r2SCAN ΔSCF on r2SCAN+rVV10 geometries predicts that a surface Cu atom (bonded to 9 Cu, and to N of the adsorbate; 0.1 Å above the adsorbate-free surface's top heavy atom) beside reacted N2O (split into N2 (on Cu) and O (on Cu)) on bare Cu(111) (coverage 1.14 per nm²) (remark: other products may be lower) has a core-level Cu 2p3/2 binding energy (from the Fermi level, calibrated to one measured line) of 932.84 eV, a core-level Cu 2p3/2 binding-energy shift (relative to the substrate's own line) of 0.04 eV, an initial-state part of the Cu 2p3/2 shift (relative to the substrate's own line) of 0.05 eV and a final-state (screening) part of the Cu 2p3/2 shift (relative to the substrate's own line) of -0.01 eV.